First-principles data

formula, space group, system, method, remark, result, experiment
6H-SiC, P6₃mc, "ruthenium substituting for silicon (RuSi) (site 2 of 3), 1 in 24", HSE06, -, calculated largest energy gap near the Fermi level 1.541 eV; calculated energy gap between occupied and unoccupied states 1.541 eV, "undoped SiC (6H, P63mc): band gap 3.0 eV (300 K)"
tetragonal RbLiBr₂, P4/nmm, "tellurium substituting for bromine (TeBr) (6-fold site), 1 in 16", HSE06, doubtful: the cell's symmetry or starting geometry may have kept it from a lower structure, energy of substitution 3.35 eV, -
YAg6Al4, P-6m2, -, rev-vdW-DF2, -, density of states N(E) averaged over approximately EF ± 0.4 eV 0.341 states/eV per atom, -
rhombohedral Ba₃NiO₄, R-3c, "selenium substituting for oxygen (SeO) (next to 6 Ba), 1 in 16", HSE06, -, calculated largest energy gap near the Fermi level 3.208 eV; calculated energy gap between occupied and unoccupied states 3.208 eV; M_tot per cell 8 μB; maximum local spin moment 1.559 μB, -
cubic Ca₆GeO₈, Fm-3m, "neutral oxygen interstitial (Oᵢ), 30-atom cell", r2SCAN, -, largest host-atom relaxation distance 0.220 angstrom, -
tetragonal Rb₄KF₅, I4/m, "strontium substituting for rubidium (SrRb), 1 in 12", PET-OMAD-S+D3(BJ) (machine-learned potential), -, energy of substitution -1.54 eV, -
tetragonal Mg₂La₂Bi₂O, I4/mmm, -, HSE06, -, volume 24.3 Å³/atom, -
Ca2MnWN4, Pmn21, "neutral Mn-on-Ca antisite, 32-atom cell, from the pure elements", r2SCAN, -, ΔEf 1.99 eV, -
trigonal LaIrSn, P31m, "arsenic substituting for tin (AsSn), 1 in 9", r2SCAN, -, lattice parameter along the a axis 7.506 angstrom; c-axis length 4.204 angstrom; avg. dopant–NN distance (12 neighbors) 3.145 angstrom; ΔV/V (per-atom volumes) -1.088 %, -
trigonal TiTaW, P3m1, "(11-20) surface plane, 9.0 Å film", HSE12s, doubtful: it includes the strain energy of another functional's geometry, γ_surf 2.75 J m⁻², -
orthorhombic Ni₃Sn₂Sb, Cmcm, "(110) surface plane, 5.9 Å film", r2SCAN, -, avg. NN distance rNN 2.517 angstrom; vertical distance between the film's topmost and bottommost nuclei 3.817 angstrom; minimum distance between any two atoms 2.504 angstrom, -
orthorhombic TaVFe₂P₂, Pmn2₁, -, AM05, doubtful: it includes the strain energy of another functional's geometry, formation energy referenced to the Pnma phases of VFeP and TaFeP 6.905 meV atom⁻¹, -
monoclinic BaPd₈P₂, C2/m, -, EV93, -, density of states N(E) averaged over approximately EF ± 0.4 eV 0.433 states/eV per atom, -
Hf4BN3, Pm-3m, -, PBEsol, -, density of states N(E) averaged over approximately EF ± 0.4 eV 0.273 states/eV per atom, -
PdIn, Pm-3m, "Cr substituting for Pd, 1 in 16", r2SCAN, doubtful, M_tot per cell 3.615 μB, -
tetragonal Pt₃AuZn₄, P4/mmm, "nickel substituting for platinum (NiPt) (site 2 of 2), 1 in 12", r2SCAN, -, lattice parameter along the a axis 2.851 angstrom; c-axis length 14.18 angstrom; avg. dopant–NN distance (12 neighbors) 2.675 angstrom; ΔV/V (per-atom volumes) -0.929 %, -
tetragonal HfTa₂N, P4/nmm, "(100) surface plane, 8.1 Å film", HSE06, doubtful: it includes the strain energy of another functional's geometry, γ_surf 2.67 J m⁻², -
tetragonal HfAgZn, I4mm, "(100) surface plane, 7.6 Å film", LDA (VWN), -, density of states N(E) averaged over approximately EF ± 0.2 eV 0.810 states/eV per atom, -
tetragonal Y₂RhSi₂, P4/mbm, -, r2SCAN, -, volume 19.1 Å³/atom, -
B1 TaC, -, "arsenic substituting for tantalum (AsTa), 1 in 27", PBEsol, -, energy of substitution 4.85 eV, -
monoclinic Sr₃CuPtO₆, C2/c, "chromium substituting for platinum (CrPt), 1 in 4", PBEsol, "not the ground state; doubtful: the moment doesn't fit the electron count, so bands are partly filled on this k-mesh", M_tot per cell 5.679 μB; maximum local spin moment 1.581 μB, -
BiAs3Se6, P21/m, "(010) surface, 5.7 Å film", HISS+SOC, -, electron affinity (EA) 4.82 eV, -
tetragonal CaRuO₄, I4₁, "neutral oxygen vacancy defect (VO), 24-atom cell", HISS, -, calculated largest energy gap near the Fermi level 2.328 eV; calculated energy gap between occupied and unoccupied states 2.328 eV; M_tot per cell 0.000 μB; maximum local spin moment 1.128 μB, -
orthorhombic TaNb₇N₅, Amm2, "neutral niobium vacancy defect (VNb) (site 1 of 4), 26-atom cell", r2SCAN, -, mean outward relaxation of the nearest neighbours around the defect -0.040 angstrom; largest host-atom relaxation distance 0.141 angstrom, -